{"compound": "Ba₄CaGe₄Mg₃", "space_group": "Pm", "method": "HSE06", "BaCaGe–BaMgGe mixing energy (Pnma endmembers as reference) [meV/atom]": 8.937}